Simulation summary

Compound, System, Functional, Remark, Cd–N nearest-neighbour bond length for charge +1 [angstrom], "Cd displacement from the ideal lattice site, charge state +1 [angstrom]", Cd–N nearest-neighbour bond length for charge -1 [angstrom], "Cd displacement from the ideal lattice site, charge state -1 [angstrom]"
c-boron nitride, Cd_B, HSE06 hybrid DFT, this charge state isn't settled, 1.92, 0.01, 1.92, 0.01